Formula & Symmetry & System & Method & Remark & Result \\
\hline
w-AlN & - & Ti$_\text{Al}$–Mg$_\text{Al}$ center, charge +1, spin 1/2, about Cs symmetry, nucleus: Al with 4 N at 1.87 to 1.91 Å, 1.91 Å from the atom with the most spin, mean of 2 alike & DFT-HSE06 & - & quadrupole coupling eQVzz/h of ²⁷Al 5.81 MHz; field-gradient asymmetry η 0.44; net spin on the atom (in its Voronoi cell) -0.004 electrons; net s spin on the atom (in its PAW sphere) -0.003 electrons; net p spin on the atom (in its PAW sphere) -0.005 electrons; net d spin on the atom (in its PAW sphere) 0.004 electrons \\
alpha-Al$_2$O$_3$ & R$\bar{3}$c & Y$_\text{Al}$–Si$_\text{Al}$ center, charge 0, spin 1/2, about C3 symmetry, nucleus: Al with 6 O at 1.83 to 2.01 Å, 3.39 Å from the atom with the most spin, mean of 3 alike & r²SCAN on HSE06 geometries & this charge is never the stable one & quadrupole coupling eQVzz/h of ²⁷Al 3.12 MHz; net spin on the atom (in its Voronoi cell) 0.002 electrons \\